First-principles data

r2SCAN meta-GGA gives trigonal PdB (space group P3̄m1, No. 164) a net spin moment of 0.00 μB/atom. r2SCAN meta-GGA predicts that rhombohedral AgTaO₃ (space group R3̄c, No. 167) has a net spin moment of 0.00 μB/atom.